AgAu2Pb in Cmc21, no. 36, -2.25% biaxial strain in the (100) plane, other dimensions held
functional: DFT (PBEsol)
remark: doubtful
density of states within about 0.2 eV of the Fermi level: 0.355 states/eV per atom

Sc3Ga2Al3As8 in Cmm2, no. 35
functional: r2SCAN meta-GGA
calculated band gap: 1.0 eV

MgPb3S4 in C2/m, no. 12, -1% biaxial strain in the (001) plane
functional: HSE06 hybrid DFT
calculated band gap: 1.1 eV

CdHg2Te3 in P-3m1, no. 164
functional: r²SCAN+rVV10
remark: doubtful
density of states within about 0.2 eV of the Fermi level: 0.486 states/eV per atom

In5GaAs2Sb4 in Cm, no. 8, +0.5% biaxial strain in the (010) plane
functional: optPBE-vdW
energy relative to the unstrained cell: 0.389 meV/atom
mean in-plane stress, positive in tension: 0.393 GPa

Ni3In2 in P-3m1, no. 164
functional: MACE-MPA-0 (machine-learned potential)
shear modulus (Hill average): 23.58 GPa
Young's modulus (Hill average): 65.72 GPa
elastic constant C11: 136.8 GPa
elastic constant C12: 100.0 GPa
elastic constant C13: 73.04 GPa
elastic constant C33: 159.2 GPa

Ca4AgPd3Zn2 in C2, no. 5
functional: PET-OMat-S (machine-learned potential)
shear modulus (Hill average): 22.01 GPa
Young's modulus (Hill average): 58.09 GPa
Poisson's ratio (Hill average): 0.320
longitudinal speed of sound in a polycrystal: 3.953 km/s
transverse speed of sound in a polycrystal: 2.035 km/s
elastic Debye temperature: 240.6 K

PuAl3 in Pm-3m
functional: r2SCAN meta-GGA
remark: not the ground state
magnetic moment: 1.3 μB/atom